Relaxed structures from a DFT study of these cases:
- C on O's site with added H near the interface of amorphous Al2O3 on amorphous InGaZn4O7
- C on O's site near the interface of amorphous Al2O3 on amorphous InGaZn4O7

They can include metastable forms and reference structures, such as a clean host or a free molecule. Learned potentials proposed many of the starting structures, and made any amorphous part.

A periodic cell (Al52CGa11In11O154Zn44, charge +3, net moment 1 μB), relaxed in r2SCAN:
273
Lattice="11 0 0 0 11 0 0 0 25.5228" pbc="T T T"
Al 3.649 1.384 0.026
Zn 3.581 4.419 0.047
Zn 0.577 1.368 0.178
O 5.542 3.941 0.179
O 8.571 7.755 0.197
Al 10.698 4.598 0.368
Zn 2.26 6.994 0.404
Zn 10.524 7.909 0.433
Zn 5.105 8.671 0.394
Ga 6.662 0.508 0.53
O 7.01 9.736 0.605
In 7.566 5.824 0.666
O 3.223 8.865 0.805
Zn 8.627 2.337 1.408
O 6.019 7.208 1.436
O 2.988 5.602 1.451
O 3.95 1.907 1.693
O 10.425 1.571 1.809
O 6.885 1.376 2.139
O 7.757 4.001 2.061
O 0.878 7.607 2.099
In 7.734 8.45 2.141
O 10.835 4.481 2.164
In 5.712 3.197 2.254
Zn 4.468 6.523 2.361
Zn 1.346 5.7 2.576
O 8.713 6.617 2.608
Zn 2.361 8.897 2.621
Zn 10.646 10.897 2.733
Ga 3.038 0.963 3.006
O 9.52 9.354 2.99
O 1.641 10.694 2.988
Zn 0.311 2.774 3.164
O 4.883 4.875 3.3
Zn 10.457 7.65 3.482
In 8.926 4.811 3.64
O 3.783 7.893 3.617
O 6.937 9.574 3.686
Zn 6.3 0.601 3.833
O 2.136 2.412 3.812
O 4.372 10.974 3.795
O 5.437 2.488 4.384
Zn 5.225 8.965 4.418
O 1.923 5.446 4.452
In 3.428 3.845 4.581
Ga 8.64 9.996 4.637
O 10.16 3.351 4.715
O 10.264 0.165 4.782
Zn 5.731 5.764 4.803
O 0.942 8.403 4.816
Zn 1.068 10.371 4.989
O 9.932 6.331 5.073
Zn 2.604 7.267 5.054
O 7.541 4.999 5.279
O 7.641 0.424 5.372
O 6.341 7.384 5.569
Zn 4.261 0.563 5.654
In 0.339 4.824 5.74
Zn 9.377 1.582 5.872
Ga 8.111 6.845 5.922
O 8.889 8.651 5.904
O 4.612 4.66 6.047
O 2.385 0.23 6.139
In 6.402 3.244 6.148
O 4.948 9.743 6.198
In 10.78 7.977 6.527
O 1.72 3.563 6.693
O 3.25 7.649 6.831
Zn 1.442 1.642 6.939
Zn 6.577 10.745 6.865
O 5.359 1.438 7.052
O 8.144 2.453 7.15
Zn 5.319 8.099 7.198
Zn 2.864 9.578 7.26
O 0.48 6.158 7.459
O 10.648 1.432 7.587
O 0.865 9.29 7.65
O 8.588 6.764 7.775
Zn 4.592 5.123 7.903
O 6.132 3.98 8.216
Zn 2.216 6.868 8.217
O 6.693 9.558 8.389
Zn 4.133 1.183 8.536
Zn 9.628 2.793 8.526
Ga 1.856 3.817 8.531
O 5.542 6.726 8.538
Zn 10.99 10.749 8.49
Zn 6.868 2.239 8.684
Zn 7.202 5.545 8.773
O 2.462 2.096 8.894
Zn 10.14 5.682 8.884
O 3.789 10.283 8.858
O 3.013 5.139 9.034
In 8.219 8.381 9.14
O 8.713 4.397 9.323
O 0.322 3.989 9.516
O 9.448 10.031 9.596
O 5.627 1.32 9.911
O 2.253 7.642 9.959
Zn 5.583 10.176 9.97
O 8.502 1.935 10.124
O 1.052 10.897 10.19
O 10.209 7.023 10.325
Zn 5.45 7.281 10.368
O 7.426 7.002 10.525
In 2.764 9.583 10.556
Ga 8.397 0.196 10.661
In 1.934 1.665 10.915
Ga 8.276 3.631 10.98
Zn 3.37 5.236 10.959
Ga 0.874 7.199 11.035
O 4.652 8.842 11.187
Zn 10.735 9.943 11.223
O 7.106 10.096 11.235
Ga 5.314 2.383 11.363
O 3.582 3.213 11.364
O 6.499 3.812 11.359
Zn 0.187 4.312 11.481
O 3.299 0.293 11.707
Zn 8.86 6.806 11.817
O 4.771 6.167 11.895
O 9.339 4.822 11.967
O 1.566 5.708 12.009
O 0.37 2.458 12.114
O 0.741 8.647 12.125
O 9.437 10.986 12.225
Zn 6.205 5.213 12.692
Zn 4.731 7.951 12.938
O 5.473 1.46 13.017
Ga 9.915 1.568 13.001
Zn 7.606 9.56 13.001
O 8.307 2.518 13.144
Al 3.911 0.571 13.314
Zn 3.437 3.4 13.287
O 8.83 7.983 13.485
Al 2.002 6.205 13.754
O 3.024 7.645 13.81
Zn 10.766 8.418 13.836
O 5.152 4.055 13.941
Zn 9.042 4.367 13.851
O 2.807 1.725 13.98
O 6.283 8.419 14.122
O 7.535 5.577 14.174
Ga 6.939 1.811 14.278
Zn 1.117 2.54 14.292
O 4.154 10.117 14.289
O 2.56 4.658 14.377
O 10.742 1.169 14.528
O 10.674 3.918 14.564
O 0.543 6.779 14.554
O 7.125 10.851 14.592
O 1.091 9.679 14.678
Al 7.629 7.375 14.92
Al 2.744 9.068 14.85
C 5.545 3.589 15.116
Al 5.677 9.852 15.28
Al 0.181 10.882 15.579
Al 6.808 4.974 15.764
O 7.95 1.825 15.938
O 4.462 3.168 15.914
O 9.564 10.134 15.97
O 6.392 6.603 16.144
Al 8.067 0.079 16.162
Al 2.857 4.324 16.164
O 1.51 3.182 16.313
Al 10.836 3.894 16.277
Al 0.746 6.723 16.292
O 8.909 7.402 16.319
O 2.434 6.117 16.35
O 3.172 8.861 16.502
O 5.375 0.277 16.567
O 6.514 9.078 16.679
O 8.088 4.421 16.775
O 0.873 0.46 17.013
O 10.678 5.514 16.967
O 0.453 8.275 17.115
Al 9.734 8.779 17.106
Al 4.885 1.862 17.18
O 10.06 2.845 17.371
Al 8.179 2.694 17.519
Al 1.559 1.908 17.602
Al 8.978 5.752 17.628
Al 3.413 6.276 17.84
Al 6.37 7.519 17.759
Al 2.051 8.897 17.823
O 7.731 0.032 17.899
O 3.301 1.581 17.919
O 3.249 4.508 17.98
Al 6.076 10.325 18.035
O 6.244 2.671 18.057
O 5.042 6.474 18.424
O 7.736 6.648 18.576
O 2.45 7.393 18.694
O 9.531 9.467 18.723
O 2.292 10.192 18.947
O 1.181 2.893 19.027
O 5.77 8.848 18.999
O 8.784 2.006 19.148
O 9.298 4.704 19.142
Al 10.263 3.138 19.205
Al 8.969 0.214 19.304
O 5.192 0.335 19.34
Al 3.403 0.522 19.369
Al 2.589 4.082 19.642
Al 5.867 3.119 19.731
O 1.205 5.346 20.027
O 4.044 2.996 20.146
O 6.541 4.715 20.103
Al 5.281 5.938 20.119
Al 10.035 8.602 20.149
Al 8.207 5.675 20.177
O 0.755 8.507 20.234
O 10.706 0.336 20.299
Al 1.967 7.079 20.384
O 9.341 7.082 20.477
Al 1.229 10.243 20.5
O 3.652 5.528 20.606
Al 5.005 8.671 20.592
O 7.818 10.802 20.615
Al 6.197 0.381 20.948
O 2.487 0.529 20.887
O 10.557 3.109 21.009
O 3.303 8.356 21.027
O 6.07 2.122 21.181
O 5.89 7.216 21.177
Al 0.586 4.481 21.433
O 5.3 10.025 21.645
Al 10.779 1.498 21.731
O 9.585 9.246 21.731
Al 4.424 2.615 21.895
O 2.196 3.832 21.987
O 8.417 5.598 22.042
O 1.85 6.643 22.149
Al 9.065 7.334 22.227
Al 8.452 10.515 22.298
O 0.976 10.158 22.429
Al 3.318 5.346 22.499
O 9.266 1.17 22.571
Al 2.39 0.383 22.669
O 4.054 1.16 22.816
O 4.759 4.106 22.817
Al 3.01 8.086 22.795
O 6.857 0.347 22.993
O 1.105 1.689 22.982
O 10.814 4.871 22.992
O 7.66 7.992 23.014
O 4.248 6.836 23.144
Al 6.008 7.257 23.094
O 10.47 7.529 23.318
O 7.575 3.423 23.409
Al 8.983 4.617 23.359
Al 10.645 9.354 23.425
Al 5.093 10.571 23.41
O 3.292 9.862 23.514
Al 7.909 1.706 23.565
Al 0.847 6.379 23.692
Al 1.675 3.318 23.77
Al 6.07 4.261 24.015
O 8.988 9.986 23.968
O 2.313 5.112 24.081
O 5.772 8.888 24.104
O 6.571 5.921 24.209
O 1.969 7.879 24.25
Al 7.725 8.906 24.588
O 3.072 2.772 24.727
Al 2.146 9.592 25.033
O 5.07 0.415 25.114
O 0.443 3.204 25.128
O 9.093 4.751 25.146
O 0.327 9.553 25.139
O 8.006 1.506 25.287
O 2.201 0.359 25.467
O 0.374 6.159 25.457

A periodic cell (Al52CGa11In11O154Zn44, charge +3, net moment 1 μB), relaxed in r2SCAN:
273
Lattice="11 0 0 0 11 0 0 0 25.5228" pbc="T T T"
Al 3.644 1.407 0.025
Zn 3.582 4.443 0.046
Zn 0.57 1.386 0.177
O 5.545 3.968 0.181
O 8.567 7.775 0.195
Al 10.691 4.621 0.369
Zn 2.253 7.011 0.407
Zn 10.521 7.931 0.436
Zn 5.101 8.685 0.39
Ga 6.657 0.523 0.527
O 7.001 9.75 0.608
In 7.559 5.836 0.666
O 3.221 8.886 0.808
Zn 8.629 2.34 1.412
O 6.015 7.22 1.431
O 2.986 5.619 1.453
O 3.95 1.918 1.695
O 10.424 1.573 1.812
O 6.888 1.377 2.141
O 7.76 4.005 2.062
O 0.879 7.615 2.102
In 7.734 8.457 2.139
O 10.836 4.491 2.165
In 5.717 3.203 2.256
Zn 4.472 6.525 2.363
Zn 1.35 5.707 2.584
O 8.71 6.62 2.608
Zn 2.365 8.898 2.629
Zn 10.645 10.9 2.742
Ga 3.039 0.962 3.002
O 9.519 9.354 2.994
O 1.64 10.693 2.995
Zn 0.318 2.781 3.159
O 4.883 4.88 3.306
Zn 10.456 7.647 3.487
In 8.931 4.812 3.641
O 3.779 7.886 3.624
O 6.934 9.557 3.697
Zn 6.303 0.591 3.831
O 2.138 2.408 3.816
O 4.374 10.967 3.783
O 5.446 2.486 4.374
Zn 5.231 8.936 4.431
O 1.925 5.429 4.458
In 3.437 3.836 4.584
Ga 8.641 9.977 4.649
O 10.166 3.342 4.712
O 10.264 0.149 4.793
Zn 5.731 5.753 4.82
O 0.944 8.384 4.823
Zn 1.067 10.35 4.996
O 9.938 6.313 5.078
Zn 2.608 7.249 5.062
O 7.544 4.988 5.281
O 7.637 0.402 5.379
Zn 4.252 0.535 5.639
O 6.342 7.368 5.597
In 0.344 4.803 5.75
Zn 9.385 1.569 5.871
Ga 8.114 6.822 5.939
O 8.896 8.627 5.911
O 2.384 0.21 6.146
In 6.406 3.225 6.146
O 4.62 4.636 6.061
O 4.914 9.709 6.203
In 10.786 7.947 6.539
O 1.728 3.548 6.714
O 3.26 7.593 6.843
Zn 1.447 1.63 6.928
Zn 6.558 10.705 6.852
O 5.357 1.407 7.026
O 8.162 2.452 7.137
Zn 5.324 8.063 7.232
Zn 2.876 9.534 7.249
O 0.481 6.126 7.474
O 10.657 1.419 7.589
O 0.884 9.262 7.643
O 8.591 6.725 7.791
Zn 4.6 5.081 7.923
O 6.141 3.935 8.228
Zn 2.23 6.806 8.229
O 6.67 9.489 8.355
Zn 4.133 1.119 8.505
Zn 9.64 2.773 8.54
Zn 0.009 10.728 8.47
Ga 1.865 3.782 8.556
O 5.541 6.676 8.58
Zn 6.895 2.194 8.664
Zn 7.213 5.494 8.8
O 2.491 2.068 8.913
Zn 10.143 5.646 8.908
O 3.792 10.223 8.864
O 3.036 5.085 9.082
In 8.193 8.343 9.156
O 8.72 4.349 9.371
O 0.332 3.961 9.539
O 9.463 9.979 9.556
O 5.649 1.233 9.85
O 2.26 7.578 9.966
Zn 5.578 10.089 9.96
O 8.499 1.881 10.109
O 1.052 10.865 10.171
O 10.239 6.968 10.363
Zn 5.466 7.166 10.437
O 7.44 6.94 10.532
Ga 8.419 0.14 10.629
In 2.756 9.512 10.551
In 1.955 1.616 10.921
Ga 8.287 3.559 11.031
Zn 3.394 5.146 11.017
Ga 0.905 7.133 11.071
O 4.658 8.752 11.198
Zn 10.743 9.871 11.177
O 7.158 9.977 11.165
Ga 5.325 2.287 11.291
O 3.632 3.144 11.437
O 6.496 3.726 11.392
Zn 0.188 4.291 11.512
O 3.261 0.197 11.704
Zn 8.87 6.753 11.825
O 9.336 4.788 12.005
O 1.607 5.653 12.047
O 4.802 6.046 12.019
O 0.414 2.43 12.112
O 0.781 8.623 12.113
O 9.457 10.934 12.199
Zn 6.184 5.024 12.824
O 5.523 1.227 12.852
Ga 9.974 1.516 12.96
O 8.366 2.474 13.044
Zn 4.764 7.902 12.971
Zn 7.622 9.52 12.968
Al 3.922 0.481 13.28
Zn 3.706 3.307 13.4
O 8.857 7.949 13.478
Al 2.071 6.152 13.794
O 3.052 7.62 13.829
Zn 10.803 8.383 13.816
Zn 9.023 4.35 13.898
O 2.873 1.677 13.969
Ga 6.937 1.754 14.07
O 5.643 3.384 14.147
O 6.318 8.425 14.124
O 7.496 5.549 14.247
Zn 1.184 2.529 14.263
O 4.169 10.072 14.312
O 2.772 4.628 14.369
O 10.784 1.168 14.507
O 10.699 3.909 14.533
O 0.571 6.737 14.53
O 7.142 10.848 14.543
O 1.103 9.653 14.692
Al 7.67 7.385 14.914
Al 2.759 9.033 14.872
Al 5.712 9.857 15.278
C 5.371 3.87 15.419
Al 0.192 10.879 15.57
O 7.791 1.906 15.831
Al 6.724 5.098 15.896
O 4.361 3.155 16.023
O 9.55 10.188 15.961
Al 8.048 0.15 16.116
Al 2.865 4.332 16.201
O 6.428 6.755 16.174
O 1.508 3.189 16.297
Al 10.828 3.877 16.252
O 2.404 6.121 16.318
Al 0.713 6.73 16.278
O 8.956 7.417 16.3
O 3.17 8.814 16.53
O 5.364 0.29 16.564
O 6.604 9.174 16.695
O 8.038 4.466 16.824
O 10.67 5.498 16.946
O 0.875 0.464 17.006
O 0.432 8.291 17.108
Al 9.717 8.823 17.093
Al 4.862 1.849 17.221
O 9.997 2.839 17.324
Al 8.109 2.705 17.491
Al 1.546 1.919 17.6
Al 8.988 5.774 17.632
Al 3.413 6.351 17.794
Al 6.398 7.604 17.787
Al 2.022 8.909 17.831
O 7.748 0.179 17.866
O 3.273 1.588 17.948
O 3.236 4.586 17.998
Al 6.11 10.396 18.035
O 6.218 2.685 18.073
O 5.04 6.548 18.413
O 7.752 6.697 18.576
O 2.421 7.405 18.692
O 9.494 9.513 18.71
O 1.146 2.943 18.99
O 5.794 8.917 19.002
O 2.284 10.201 18.951
O 9.321 4.76 19.15
O 8.759 2.079 19.164
Al 10.239 3.179 19.186
Al 8.967 0.284 19.298
O 5.188 0.384 19.333
Al 3.393 0.524 19.379
Al 2.578 4.138 19.634
Al 5.851 3.163 19.739
O 1.194 5.376 20.041
O 4.028 3.046 20.145
O 6.531 4.761 20.086
Al 5.266 5.982 20.106
Al 10.01 8.647 20.138
Al 8.207 5.715 20.174
O 0.733 8.536 20.224
O 10.695 0.37 20.289
Al 1.955 7.103 20.385
O 9.328 7.126 20.48
Al 1.215 10.265 20.502
O 3.644 5.571 20.614
Al 4.999 8.711 20.586
O 7.81 10.848 20.601
O 2.471 0.554 20.887
Al 6.191 0.429 20.956
O 10.553 3.134 20.999
O 3.295 8.392 21.02
O 6.048 2.167 21.188
O 5.882 7.257 21.167
Al 0.577 4.499 21.435
O 5.286 10.069 21.636
Al 10.771 1.529 21.727
O 9.574 9.285 21.728
Al 4.394 2.654 21.895
O 2.192 3.858 21.995
O 8.415 5.626 22.038
O 1.843 6.681 22.153
Al 9.06 7.365 22.227
Al 8.443 10.55 22.291
O 0.963 10.185 22.426
Al 3.312 5.379 22.502
O 9.259 1.2 22.568
Al 2.377 0.41 22.671
O 4.037 1.193 22.815
O 4.748 4.138 22.823
Al 3 8.116 22.792
O 6.848 0.382 22.98
O 1.095 1.717 22.982
O 10.809 4.896 22.993
O 7.654 8.018 23.012
O 4.242 6.87 23.142
Al 6.001 7.286 23.089
O 10.463 7.561 23.318
O 7.57 3.452 23.408
Al 8.977 4.646 23.358
Al 10.633 9.385 23.427
Al 5.081 10.602 23.405
O 3.282 9.89 23.512
Al 7.902 1.735 23.563
Al 0.84 6.408 23.692
Al 1.668 3.346 23.775
Al 6.064 4.288 24.013
O 8.974 10.016 23.965
O 2.308 5.141 24.084
O 5.765 8.92 24.097
O 6.564 5.948 24.205
O 1.965 7.905 24.255
Al 7.72 8.928 24.588
O 3.064 2.798 24.733
Al 2.14 9.614 25.038
O 5.067 0.443 25.107
O 0.435 3.225 25.131
O 9.087 4.775 25.144
O 0.319 9.58 25.14
O 7.997 1.527 25.285
O 2.197 0.382 25.469
O 0.365 6.182 25.456

A periodic cell (Al52CGa11In11O154Zn44, charge +3, net moment 1 μB), relaxed in r2SCAN:
273
Lattice="11 0 0 0 11 0 0 0 25.5228" pbc="T T T"
Al 3.643 1.392 0.032
Zn 3.568 4.422 0.038
Zn 0.573 1.377 0.186
O 5.53 3.943 0.178
O 8.569 7.764 0.199
Al 10.692 4.604 0.36
Zn 2.258 7.002 0.408
Zn 10.524 7.918 0.42
Zn 5.104 8.677 0.39
Ga 6.661 0.515 0.527
O 7.008 9.742 0.608
In 7.561 5.83 0.661
O 3.223 8.873 0.808
Zn 8.629 2.34 1.416
O 6.021 7.211 1.436
O 2.987 5.604 1.451
O 3.944 1.915 1.701
O 10.425 1.572 1.824
O 6.883 1.379 2.142
O 7.754 4.005 2.066
O 0.878 7.609 2.098
In 7.738 8.456 2.142
O 10.834 4.483 2.159
In 5.71 3.197 2.253
Zn 4.472 6.52 2.359
Zn 1.345 5.702 2.576
O 8.72 6.624 2.617
Zn 2.36 8.898 2.624
Zn 10.652 10.904 2.763
Ga 3.039 0.96 3.014
O 9.52 9.36 3.009
O 1.644 10.691 3.012
Zn 0.317 2.784 3.165
O 4.889 4.875 3.309
Zn 10.456 7.648 3.482
In 8.926 4.815 3.646
O 3.784 7.887 3.618
O 6.939 9.563 3.701
Zn 6.313 0.587 3.83
O 2.137 2.41 3.826
O 4.382 10.967 3.79
O 5.426 2.477 4.402
Zn 5.217 8.965 4.42
O 1.923 5.436 4.456
In 3.437 3.845 4.582
O 10.17 3.356 4.721
Ga 8.644 9.982 4.66
O 10.27 0.156 4.813
Zn 5.734 5.761 4.818
O 0.946 8.391 4.815
Zn 1.079 10.359 5.024
O 9.927 6.327 5.091
Zn 2.607 7.258 5.054
O 7.541 4.988 5.29
O 7.64 0.409 5.39
Zn 4.29 0.585 5.644
O 6.35 7.376 5.587
In 0.341 4.827 5.754
Zn 9.38 1.577 5.886
Ga 8.118 6.832 5.949
O 8.893 8.641 5.934
O 2.415 0.264 6.133
O 4.614 4.651 6.062
In 6.406 3.237 6.16
O 4.929 9.734 6.205
In 10.794 7.986 6.538
O 1.726 3.575 6.73
O 3.26 7.629 6.832
Zn 1.433 1.661 6.888
Zn 6.573 10.711 6.876
O 5.382 1.421 7.074
O 8.158 2.463 7.156
Zn 5.33 8.077 7.206
Zn 2.901 9.579 7.238
O 0.477 6.167 7.471
O 10.668 1.456 7.601
O 0.887 9.356 7.584
O 8.565 6.732 7.812
Zn 4.578 5.088 7.925
O 6.121 3.95 8.241
Zn 2.241 6.824 8.212
O 6.682 9.502 8.389
Zn 4.136 1.184 8.543
Zn 9.633 2.803 8.543
Zn 0.018 10.77 8.498
Ga 1.849 3.806 8.571
O 5.535 6.692 8.552
Zn 6.882 2.217 8.69
Zn 7.191 5.504 8.804
Zn 10.118 5.67 8.891
O 3.802 10.281 8.854
O 2.513 2.131 8.992
O 3.022 5.115 9.099
In 8.196 8.339 9.2
O 8.696 4.37 9.383
O 0.3 4.014 9.521
O 9.463 9.999 9.569
O 5.64 1.305 9.929
O 2.209 7.666 9.912
Zn 5.576 10.152 9.966
O 8.502 1.9 10.12
O 1.066 10.918 10.209
O 10.184 7.028 10.329
Zn 5.395 7.239 10.368
In 2.757 9.574 10.535
Ga 8.414 0.157 10.639
O 7.384 6.94 10.595
In 1.996 1.659 10.993
Ga 8.297 3.569 11.044
Zn 3.363 5.127 11.046
Ga 0.868 7.19 11.015
O 4.639 8.806 11.176
Zn 10.747 9.912 11.19
O 7.134 10.027 11.195
Ga 5.325 2.355 11.382
O 6.514 3.78 11.441
Zn 0.174 4.318 11.497
O 3.642 3.204 11.598
O 3.37 0.256 11.678
Zn 8.881 6.784 11.842
O 9.335 4.816 12.007
O 1.564 5.707 11.987
O 4.751 6.127 11.954
O 0.4 2.463 12.097
O 0.757 8.636 12.111
O 9.451 10.947 12.204
Zn 6.324 5.331 12.569
Zn 4.725 7.958 12.946
O 5.484 1.44 13.04
Ga 9.983 1.526 12.951
Zn 7.623 9.512 12.978
O 8.384 2.483 13.057
Al 3.932 0.512 13.302
O 8.847 7.965 13.486
Zn 3.717 3.256 13.61
Al 2.019 6.201 13.722
O 3.019 7.651 13.802
Zn 10.781 8.42 13.823
O 2.765 1.62 13.948
Zn 9.001 4.367 13.903
O 7.45 5.587 14.135
O 6.292 8.396 14.103
Ga 7.068 1.721 14.185
Zn 1.14 2.567 14.258
O 2.678 4.681 14.322
O 4.18 10.069 14.271
O 10.774 1.173 14.496
O 10.689 3.94 14.52
O 0.546 6.76 14.515
O 7.151 10.802 14.554
O 1.094 9.672 14.681
O 6.173 3.342 14.779
Al 7.633 7.36 14.928
Al 2.748 9.061 14.857
Al 5.702 9.803 15.268
C 4.971 3.155 15.465
Al 0.19 10.897 15.571
Al 6.57 4.967 15.719
O 7.973 1.754 15.903
O 4.751 4.43 15.983
O 9.58 10.136 15.974
O 6.417 6.644 16.13
Al 8.047 0.018 16.175
Al 10.881 3.926 16.232
Al 2.87 4.522 16.168
O 1.585 3.265 16.255
O 2.402 6.238 16.347
Al 0.695 6.763 16.262
O 8.94 7.391 16.294
O 5.391 0.179 16.547
O 3.195 8.898 16.508
O 7.949 4.426 16.692
O 6.611 9.076 16.662
O 10.652 5.527 16.924
O 0.905 0.536 16.962
Al 4.946 1.796 17.061
O 0.455 8.306 17.105
Al 9.73 8.777 17.106
O 10.049 2.904 17.298
Al 8.177 2.704 17.443
Al 1.621 1.972 17.541
Al 8.915 5.726 17.549
Al 6.378 7.514 17.747
O 3.358 1.619 17.845
Al 2.054 8.933 17.813
O 7.723 0.025 17.912
Al 3.395 6.336 17.862
O 6.243 2.633 18.015
O 3.133 4.593 18.014
Al 6.085 10.306 18.039
O 5.038 6.48 18.413
O 7.739 6.654 18.555
O 2.454 7.457 18.717
O 9.53 9.473 18.718
O 2.272 10.249 18.916
O 1.176 2.905 18.982
O 5.764 8.835 18.981
O 8.809 2.007 19.075
Al 10.263 3.149 19.148
O 9.268 4.697 19.077
Al 8.969 0.227 19.289
O 5.183 0.319 19.329
Al 3.404 0.575 19.336
Al 5.846 3.114 19.676
Al 2.559 4.117 19.655
O 1.174 5.384 20.036
O 4.021 2.996 20.119
O 6.528 4.709 20.064
Al 8.21 5.676 20.138
Al 5.275 5.938 20.108
Al 10.03 8.611 20.144
O 0.749 8.538 20.233
O 10.696 0.351 20.293
Al 1.947 7.112 20.392
O 9.345 7.083 20.464
Al 1.224 10.275 20.479
O 3.646 5.539 20.609
Al 4.999 8.677 20.584
O 7.82 10.827 20.609
Al 6.19 0.389 20.928
O 2.49 0.554 20.867
O 10.546 3.125 20.968
O 3.3 8.379 21.033
O 6.061 2.131 21.141
O 5.883 7.217 21.169
Al 0.555 4.499 21.424
O 5.315 10.026 21.642
Al 10.77 1.522 21.711
O 9.572 9.254 21.724
Al 4.43 2.621 21.868
O 2.172 3.854 21.965
O 8.409 5.594 22.015
O 1.847 6.667 22.153
Al 9.059 7.334 22.214
Al 8.45 10.536 22.289
O 0.975 10.173 22.417
Al 3.309 5.357 22.489
Al 2.39 0.397 22.647
O 9.266 1.19 22.569
O 4.058 1.17 22.798
O 4.747 4.108 22.806
Al 3.009 8.1 22.798
O 6.855 0.366 22.991
O 1.103 1.704 22.961
O 10.797 4.878 22.989
O 7.66 7.981 23.017
O 4.244 6.844 23.145
Al 6.004 7.259 23.087
O 10.466 7.538 23.309
O 7.562 3.429 23.409
Al 8.963 4.629 23.352
Al 10.642 9.366 23.41
Al 5.094 10.586 23.401
O 3.289 9.88 23.516
Al 7.91 1.715 23.569
Al 0.843 6.389 23.688
Al 1.667 3.323 23.756
Al 6.054 4.261 24.011
O 8.98 9.995 23.958
O 2.305 5.114 24.071
O 5.773 8.898 24.101
O 6.565 5.919 24.204
O 1.97 7.888 24.256
Al 7.722 8.911 24.582
O 3.06 2.772 24.722
Al 2.143 9.605 25.034
O 5.067 0.429 25.112
O 0.434 3.207 25.121
O 9.085 4.76 25.141
O 0.322 9.563 25.127
O 8.007 1.515 25.292
O 2.196 0.365 25.494
O 0.37 6.165 25.452
